DFT results

With DFT (PBEsol), we obtain for neutral V<sub>Pd</sub> (next to 4 Nb and 8 Pd) in Cu1 Nb1 Pd6 in P4/mmm, #123 (32-atom cell, μ<sub>i</sub> = μ<sub>i</sub>(pure element)) a defect formation enthalpy ΔH<sub>f</sub> of 1.91 eV. With r2SCAN meta-GGA, we obtain for a neutral Na vacancy in Na2NiH4 in I4/mmm (35-atom cell, from the pure elements) a defect formation enthalpy ΔH<sub>f</sub> of 0.99 eV. With HSE06 hybrid DFT, we obtain for a neutral V-on-Ir antisite (next to 8 Ir, 2 Rh and 2 V) in VIr6Rh in P4/mmm (32-atom cell, from the pure elements) (remark: doubtful: it includes the strain energy of another functional's geometry) a defect formation enthalpy ΔH<sub>f</sub> of -1.27 eV. With SevenNet-0 (machine-learned potential), we obtain for neutral V<sub>Sn</sub> (site 2 of 3) in In1 Ni2 Sn1 in Pmm2, #25 (24-atom cell, μ<sub>i</sub> = μ<sub>i</sub>(pure element)) a defect formation enthalpy ΔH<sub>f</sub> of 2.34 eV. With DFT (PBEsol), we obtain for a neutral Ta vacancy in TaMo2Si6 in C222 (36-atom cell, from the pure elements) a defect formation enthalpy ΔH<sub>f</sub> of 3.24 eV. Calculations on a neutral Pd vacancy (site 2 of 4) in Mg2HfPd9 in P4/mmm (48-atom cell, from the pure elements) with r2SCAN+SOC (remark: doubtful: it includes the strain energy of another functional's geometry) yield a defect formation enthalpy ΔH<sub>f</sub> of 1.35 eV. Calculations on neutral V<sub>Ta</sub> in Ge1 Ta1 Ti1 in P31m, #157 (27-atom cell, μ<sub>i</sub> = μ<sub>i</sub>(pure element)) with HSE06 hybrid DFT (remark: doubtful: it includes the strain energy of another functional's geometry) yield a defect formation enthalpy ΔH<sub>f</sub> of 2.21 eV. With DFT (PBEsol), we obtain for a neutral Ni-on-Co antisite (site 2 of 2) in WCo2Ni in I-4m2 (36-atom cell, from the pure elements) a defect formation enthalpy ΔH<sub>f</sub> of -0.12 eV.